First-principles data

Within PBE+D3(BJ), a two-dimensional structure of BiSbSe2Te (R3m) (2-layer) is found to have a cleavage energy Ecl of 0.46 J m-2. A two-dimensional structure of rhombohedral molybdenum disulfide (3-layer) was studied in MACE-MPA-0+D3(BJ) (machine-learned potential), where its cleavage energy Ecl equals 0.63 J m-2. Within MACE-MPA-0+D3(BJ) (machine-learned potential), a two-dimensional structure of GeSiP2 (Cm) (3-layer) is found to have a cleavage energy Ecl of 0.54 J m-2. A two-dimensional structure of TaWMoS6 (Cm) (thickness 1 layer) was studied in r²SCAN+rVV10, where its cleavage energy Ecl equals 0.39 J m-2. A two-dimensional structure of vanadium diselenide (VSe2) (P-3m1) (3-layer) was studied in PBE+D3(BJ) (remark: not the ground state), where its cleavage energy Ecl equals 0.62 J m-2. Within PBE+D3(BJ), a two-dimensional structure of NaBiAsBr (R3m) (2-layer) is found to have a cleavage energy Ecl of 1.39 J m-2. Within MACE-MPA-0+D3(BJ) (machine-learned potential), a two-dimensional structure of HfZrS4 (C2/m) (thickness 1 layer) is found to have a cleavage energy Ecl of 0.42 J m-2. A two-dimensional structure of Pd2TeSe3 (P21) (thickness 1 layer) was studied in PBE+rVV10L (remark: doubtful: it includes the strain energy of another functional's geometry), where its cleavage energy Ecl equals 0.39 J m-2. A two-dimensional structure of gallium telluride (GaTe) (R3m) (2-layer) was studied in PBE+D3(BJ), where its cleavage energy Ecl equals 0.32 J m-2. A two-dimensional structure of rucklidgeite (PbBi2Te4) (thickness 1 layer) was studied in rev-vdW-DF2, where its cleavage energy Ecl equals 0.34 J m-2. A sheet of alpha-SnO (P4/nmm) (3 layers) was studied in optB88-vdW, where its cleavage energy Ecl equals 0.39 J m-2. Within rev-vdW-DF2, a sheet of PbSnSe2Te (R3m) (2 layers) is found to have a cleavage energy Ecl of 0.43 J m-2. Within DFT-LDA, a sheet of PbBrI (R3m) (3 layers) is found to have a cleavage energy Ecl of 0.20 J m-2. Within PET-OMAD-S+D3(BJ) (machine-learned potential), a two-dimensional structure of lithium tetrachlorogallate (LiGaCl4) (C2/m) (3-layer) is found to have a cleavage energy Ecl of 0.29 J m-2. A sheet of O1-CoO2 (P-3m1) (3 layers) was studied in rev-vdW-DF2, where its cleavage energy Ecl equals 0.38 J m-2. Within PET-OMAD-S+D3(BJ) (machine-learned potential), a two-dimensional structure of MgZnBr4 (C2/m) (2-layer) is found to have a cleavage energy Ecl of 0.33 J m-2. A two-dimensional structure of magnesium indium selenide (MgIn2Se4) (R-3m) (thickness 1 layer) was studied in PBE+D3(BJ), where its cleavage energy Ecl equals 0.30 J m-2. A two-dimensional structure of carbon (C) (R-3m) (3-layer) was studied in rev-vdW-DF2, where its cleavage energy Ecl equals 0.40 J m-2. A sheet of Hf3ZrSe8 (P-3m1) (2 layers) was studied in MACE-MPA-0+D3(BJ) (machine-learned potential), where its cleavage energy Ecl equals 0.47 J m-2. Within rVV10, a two-dimensional structure of In5GaSe6 (Cm) (2-layer) is found to have a cleavage energy Ecl of 0.33 J m-2. Within PBE+D3(BJ), a sheet of MnBi2Te4 (R-3m) (2 layers) (remark: not the ground state) is found to have a cleavage energy Ecl of 0.44 J m-2. A two-dimensional structure of W2CrMoO12 (Cm) (thickness 1 layer) was studied in r²SCAN+rVV10, where its cleavage energy Ecl equals 0.42 J m-2. Within rev-vdW-DF2, a sheet of 2H-WS2 (P63/mmc) (1 layer) is found to have a cleavage energy Ecl of 0.37 J m-2. A two-dimensional structure of bismuth tellurochloride (BiTeCl) (P63mc) (3-layer) was studied in SevenNet-l3i5+D3(BJ) (machine-learned potential), where its cleavage energy Ecl equals 0.28 J m-2.